Simulation summary

We ran PBE+D3(BJ) on GaSiGe<sub>2</sub> (space group P1, #1) (P1 ordering, 50% unlike pairs) (remark: doubtful) and found that its DOS near E<sub>F</sub> (about ±0.4 eV) is 0.338 states/eV per atom.

When ordered W<sub>0.25</sub>Mo<sub>0.75</sub>N (space group P6<sub>3</sub>mc, #186) (under 5 GPa) is calculated with AM05, the DOS near E<sub>F</sub> (about ±0.4 eV) is 0.390 states/eV per atom.

When HfNb<sub>2</sub>TiO<sub>8</sub> (space group Pm, #6) (+2.4% [100] uniaxial strain, lateral dimensions fixed) is calculated with r²SCAN, the DOS near E<sub>F</sub> (about ±0.4 eV) is 0.433 states/eV per atom, the elastic strain energy is 5.694 meV per atom and the σ (uniaxial, tension positive) is 7.088 GPa.

When Pu2C3-type lanthanum sesquicarbide is calculated with SCAN, the DOS near E<sub>F</sub> (about ±0.4 eV) is 0.594 states/eV per atom.

When MgCr<sub>4</sub>O<sub>8</sub> (space group F-43m, #216) (spin-paired calculation) is calculated with PBE (remark: doubtful), the DOS near E<sub>F</sub> (about ±0.4 eV) is 0.561 states/eV per atom.

When W2Ti2SeSTe6 (space group Pm, no. 6) is calculated with PBEsol, the DOS near E<sub>F</sub> (about ±0.4 eV) is 0.464 states/eV per atom.

We ran r2SCAN+D3(BJ) on WNb3Se7Te (space group P3m1) (-0.75% biaxial strain in the (0001) plane) (remark: doubtful) and found that its DOS near E<sub>F</sub> (about ±0.4 eV) is 0.557 states/eV per atom.

When ZrVN<sub>2</sub> (space group Pmmm, #47) ([001], [010] shear strain component = +2.25%) is calculated with PBE, the DOS near E<sub>F</sub> (about ±0.4 eV) is 0.371 states/eV per atom, the maximum local spin moment is 1.760 μ_B, the elastic strain energy is 2.191 meV per atom and the stress in shear is 2.861 GPa.